Ca2PaSi6 (space group P-3m1) was studied in DFT (PBEsol), where its logarithmic average phonon frequency ω_log equals 17.9 meV and its electron–phonon coupling constant times mean square phonon energy equals 224 meV².